Computed values

We ran r²SCAN on a dilute Sn solute in CoRu7 in P-6m2 (remark: it replaces Ru; with a chemical potential of 0.0 eV for the replaced atom) and found that its impurity solution energy relative to its pure element is 0.47 eV.